First-principles data

Crystal; Symmetry; experiment; Theory; Result
VCs8As14O3F; P1; -; r²SCAN+rVV10; "crystallographic density Dx 4.13 g cm⁻³; decomposition energy ΔEd (compound minus competing phases) 54 meV atom⁻¹; E_coh 3.37 eV atom⁻¹"
SiSe3; Cmce; -; r²SCAN+rVV10; "crystallographic density Dx 3.96 g cm⁻³; decomposition energy ΔEd (compound minus competing phases) 18 meV atom⁻¹; E_coh 3.59 eV atom⁻¹"
Ti4Mn3Li8O15; Cmc2_1; -; r²SCAN+U; "crystallographic density Dx 3.76 g cm⁻³; decomposition energy ΔEd (compound minus competing phases) 45 meV atom⁻¹"
GaMnSi; I4mm; -; r²SCAN; "crystallographic density Dx 6.99 g cm⁻³; decomposition energy ΔEd (compound minus competing phases) 162 meV atom⁻¹; E_coh 3.65 eV atom⁻¹"
Mn5Sc2; P1; -; r²SCAN; "crystallographic density Dx 5.11 g cm⁻³; decomposition energy ΔEd (compound minus competing phases) 20 meV atom⁻¹; E_coh 3.56 eV atom⁻¹; density of states at the Fermi level 0.77 per eV per atom"
DyMo2Fe10; Immm; DyMo2Fe10 (ThMn12 type, I4/mmm): density = 8.6822 g/cm³ (theoretical density from lattice constants); r²SCAN; "crystallographic density Dx 8.57 g cm⁻³; decomposition energy ΔEd (compound minus competing phases) 63 meV atom⁻¹; density of states at the Fermi level 0.58 per eV per atom"
Pt2Mn3Se8; C2/m; -; r²SCAN; "crystallographic density Dx 6.71 g cm⁻³; decomposition energy ΔEd (compound minus competing phases) 40 meV atom⁻¹; E_coh 3.79 eV atom⁻¹; density of states at the Fermi level 0.19 per eV per atom"
La2SiN2S2; P-1; -; r²SCAN+rVV10; "crystallographic density Dx 4.78 g cm⁻³; decomposition energy ΔEd (compound minus competing phases) 180 meV atom⁻¹; E_coh 6.02 eV atom⁻¹"